Simulation summary

1. OH-terminated α-cristobalite SiO2(101) with 4.9 single Si-OH groups per nm², gain peak (mostly the O-H stretch of OH bonded to Si; the higher in wavenumber of 2 such) in the infrared difference spectrum (after less before, reacting groups only, field normal to the surface, 20 cm-1 line width) of the step O-SiMe3* + Al2Me6 → O-Al2Me5* + SiMe4 (earlier: SiMe3(NMe2) binds at O-H and loses NMe2 as HNMe2), lateral cell size 1.6 nm²: r2SCAN+rVV10 (remark: not checked against measurements; the product may have lower forms) infrared intensity gained (per cell, as that of one line of the same height) 34 km/mol
2. clean Si0.75Ge0.25(001)-2×1, gain peak (mostly the Si-H stretch of SiH bonded to Ge and two Si) in the infrared difference spectrum (after less before, reacting groups only, field normal to the surface, 20 cm-1 line width) of the step SiH2Cl2(g) → SiHCl2* + H* (at the two atoms of one dimer (bare Si and bare Si)), 2.4 nm² cell: r2SCAN+rVV10 (remark: not checked against measurements; the product may have lower forms) infrared intensity gained (per cell, as that of one line of the same height) 9.7 km/mol
3. bare Rh(111) surface, gain peak (mostly the umbrella of CH3 bonded to C) in the infrared difference spectrum (after less before, reacting groups only, field normal to the surface, 20 cm-1 line width) of the step ZnEt2 → ZnEt* + Et*, lateral cell size 1.0 nm²: r2SCAN+rVV10 (remark: not checked against measurements; the product may have lower forms) infrared intensity gained (per cell, as that of one line of the same height) 3.2 km/mol
4. otherwise H-covered Si(111), gain peak (mostly the antisymmetric B-H stretch of BH3 bonded to Si) in the infrared difference spectrum (after less before, reacting groups only, field normal to the surface, 20 cm-1 line width) of the step B2H6(g) → BH3* + BH3(g) (at two neighbouring top atoms (bare Si and bare Si)), 1.2 nm² cell: r2SCAN+rVV10 (remark: not checked against measurements; the product may have lower forms) infrared intensity gained (per cell, as that of one line of the same height) 2.7 km/mol
5. β-Si3N4(0001) with 6.0 NH2 and 6.0 NH per nm², gain peak (mostly the twist of NH2 bonded to two Si) in the infrared difference spectrum (after less before, reacting groups only, field normal to the surface, 20 cm-1 line width) of the step N-H* + MoCl5 → N-MoCl4* + HCl, 1.5 nm² cell: r2SCAN+rVV10 (remark: not checked against measurements; other bonds also changed, which the equation doesn't show; the product may have lower forms) infrared intensity gained (per cell, as that of one line of the same height) 65 km/mol
6. AlN(10-10) with OH and H coadsorbed one per site on all first-layer Al and N atoms respectively, gain peak (mostly the rock of CH3 bonded to N; the higher in wavenumber of 2 such) in the infrared difference spectrum (after less before, reacting groups only, field normal to the surface, 20 cm-1 line width) of the step O-H* + Hf(NMe2)4 → O-Hf(NMe2)3* + HNMe2, lateral cell size 0.9 nm²: r2SCAN+rVV10 (remark: not checked against measurements; noisy force constants; the product may have lower forms) infrared intensity gained (per cell, as that of one line of the same height) 13 km/mol